Simulation summary

Within HSE06 on r2SCAN geometries, interstitial Na at the threading mixed (a+c) dislocation in ZnO (P63mc) (Burgers vector 1/3⟨11-23⟩, line along [0001], glide plane (1-100), lowest core structure found, one defect per 10.4 Å of line) (remark: not checked against measurements) is found to have a ground-state charge of the core-segregated defect with E_F at the middle of the band gap of 1 e and a lowest-formation-energy charge state in the bulk crystal, E_F at midgap of 1 e.